DFT results

r2SCAN+rVV10//rev-vdW-DF2 predicts that atomic O adsorbed on Ru(0001) precovered with 1.9 (Cp) per nm² (1.59 nm² cell) (remark: the same calculation in rev-vdW-DF2 missed its lab check on clean surfaces) has a formation energy relative to H<sub>2</sub>O(g) and H<sub>2</sub>(g) of -0.64 eV.